- In2Ga3P4As in R3m: r²SCANh calculated smallest direct gap 1.173 eV
- TiCoAl2 in P4/mmm: DFT-r2SCAN elastic constant C13 112.9 GPa, elastic constant C33 202.7 GPa, elastic constant C44 137.5 GPa, Poisson's ratio (Hill average) 0.231, longitudinal speed of sound in a polycrystal 7.539 km/s, transverse speed of sound in a polycrystal 4.458 km/s
- TiRuCoCu in Pmmm: DFT (LDA) net moment 0.31 μB per atom
- Ti3GaN2 in P63/mmc: r²SCAN+SOC (remark: doubtful: it includes the strain energy of another functional's geometry) energy of formation -1.53 eV per atom